Calculated properties

Task: estimate the PBEsol at r²SCAN's lattice result for the Hf_Zr-O_i associate in m-zirconia (charge +2, C1 symmetry).
Answer: average distance between the defect O atom and 2 neighboring O atoms 1.483 angstrom